Simulation summary

| crystal | space group | case | functional | remark | Ni-rich equilibrium activation enthalpy of diffusion via V_Al, with its most stable site as the zero of energy [eV] | Al-rich equilibrium activation enthalpy of diffusion via V_Al, with its most stable site as the zero of energy [eV] |
|---|---|---|---|---|---|---|
| NiAl | Pm-3m | dissolved Cr, rich limits set by the pure elements or spontaneous vacancies, ignoring other compounds | PBEsol on r²SCAN geometries | the same calculation in r2SCAN missed its lab check | 3.23 | 5.26 |